Computed values

an O vacancy with added 2 H near the interface of Hf0.5Zr0.5O2/SiO2 on Si(001), 0.1 Å into the amorphous SiO2 from interface 2, the first interface of SiO2 with Hf0.5Zr0.5O2 | r²SCAN (remark: one site in one model; not checked against measurements) | binding energy (positive if bound) relative to 2 separate atoms of interstitial H 2.1 Å into the amorphous SiO2 (Fermi level at the VBM of Si) 0.97 eV | binding energy (positive if bound) relative to 2 separate atoms of interstitial H 2.1 Å into the amorphous SiO2 (Fermi level at mid-gap of Si) 0.91 eV | binding energy (positive if bound) relative to 2 separate atoms of interstitial H 2.1 Å into the amorphous SiO2 (Fermi level at the CBM of Si) 0.80 eV